Computed values

Sr3ZnN [Pm-3m], neutral N vacancy, 35-atom cell / HISS / density of states within about 0.4 eV of the Fermi level: 0.577 states/eV per atom
Y6Si2SbTe3 [P-1], neutral Sb-on-Te antisite (site 1 of 2), 36-atom cell / MVS / density of states within about 0.4 eV of the Fermi level: 0.168 states/eV per atom
ZrMn2Pd9 [P4/mmm, tetragonal] / GGA-PBEsol / density of states within about 0.4 eV of the Fermi level: 0.742 states/eV per atom / spin polarisation near the Fermi level: 12.07 % / largest spin moment on one atom: 3.875 μB
Y7Pd2Se2 [Imm2, orthorhombic] / GGA-PBEsol / density of states within about 0.4 eV of the Fermi level: 0.925 states/eV per atom
Hf4C2AsTe [P-6m2, hexagonal] / optPBE-vdW / density of states within about 0.4 eV of the Fermi level: 0.337 states/eV per atom
Ba3Hg10In [C2/m, monoclinic] / BEEF-vdW / density of states within about 0.4 eV of the Fermi level: 0.519 states/eV per atom
La3ScZn4 [P4/mmm] / GGA-PBEsol / density of states within about 0.4 eV of the Fermi level: 0.967 states/eV per atom
CoNi3 [P-6m2, hexagonal], neutral Ni-on-Co antisite (Ni_Co), 36-atom simulation cell / r2SCAN meta-GGA / density of states within about 0.4 eV of the Fermi level: 1.194 states/eV per atom / spin polarisation near the Fermi level: -74.14 % / net spin moment of the cell: 33.81 μB / largest spin moment on one atom: 1.970 μB
La3RhAl3Ge2 [P31m, trigonal], neutral Ge vacancy defect (Vac_Ge), 27-atom simulation cell / r2SCAN+SOC / density of states within about 0.4 eV of the Fermi level: 0.491 states/eV per atom
Sc4TiN4 [I4/m, tetragonal], substitutional Zr impurity at the Sc site (Zr_Sc), substituted fraction x = 1/16 / r2SCAN meta-GGA / density of states within about 0.4 eV of the Fermi level: 0.436 states/eV per atom
ScPdNiGa [F-43m, cubic], substitutional Hf impurity at the Sc site (Hf_Sc), substituted fraction x = 1/8 / WC / density of states within about 0.4 eV of the Fermi level: 0.590 states/eV per atom
Pd3AgCu2 [P-3m1, trigonal], neutral Ag vacancy defect (Vac_Ag), 54-atom simulation cell / r2SCAN meta-GGA / density of states within about 0.4 eV of the Fermi level: 0.502 states/eV per atom
Y8P3Se4S [R-3m], neutral Y vacancy (next to 2 P, 1 S and 3 Se), 32-atom cell / HSE12s / density of states within about 0.4 eV of the Fermi level: 0.283 states/eV per atom
IrPtNi2Al4 [C2/m, monoclinic] / GGA-PBEsol / density of states within about 0.4 eV of the Fermi level: 0.444 states/eV per atom
V12Al3Ge [Pmmm, orthorhombic], substitutional Zn impurity at the Al site (Zn_Al) (site 2 of 2), substituted fraction x = 1/6 / HSE12s / density of states within about 0.4 eV of the Fermi level: 0.774 states/eV per atom
Hf3NbN4 [R-3m], Ta substituting for Nb, 1 in 4 / HSE06 hybrid DFT / density of states within about 0.4 eV of the Fermi level: 0.265 states/eV per atom
V6GeSb [Pm-3], neutral N interstitial, 32-atom cell / v2-sregTM / density of states within about 0.4 eV of the Fermi level: 0.894 states/eV per atom
L10 VIr, substitutional As impurity at the Ir site (As_Ir), substituted fraction x = 1/16 / r2SCAN meta-GGA / density of states within about 0.4 eV of the Fermi level: 0.925 states/eV per atom
Ti2NbIn [Fm-3m, cubic], substitutional Pb impurity at the In site (Pb_In), substituted fraction x = 1/8 / r2SCAN+SOC / density of states within about 0.4 eV of the Fermi level: 0.882 states/eV per atom
LaPdAl2Ge [C2] / GGA-PBEsol (remark: doubtful: it relaxed to a cell whose proportions differ from the given one's by over 8%) / density of states within about 0.4 eV of the Fermi level: 0.266 states/eV per atom
Pd7Sn4Pb4 [Pm, monoclinic] / N12 / density of states within about 0.4 eV of the Fermi level: 0.441 states/eV per atom
NbFeIrNi [Pmmm], Pt substituting for Ni, 1 in 8 / BEEF-vdW / density of states within about 0.4 eV of the Fermi level: 0.618 states/eV per atom / spin polarisation near the Fermi level: -46.02 % / net spin moment of the cell: 13.54 μB / largest spin moment on one atom: 2.044 μB
Ba2ZrRuO6 [Fm-3m, cubic], neutral O vacancy defect (Vac_O), 30-atom simulation cell / GGA-PBEsol / density of states within about 0.4 eV of the Fermi level: 0.340 states/eV per atom / spin polarisation near the Fermi level: -63.09 % / net spin moment of the cell: 6 μB / largest spin moment on one atom: 1.301 μB
MgPt2Al [I4/mmm, tetragonal], substitutional Ag impurity at the Mg site (Ag_Mg), substituted fraction x = 1/8 / GGA-PBEsol / density of states within about 0.4 eV of the Fermi level: 0.250 states/eV per atom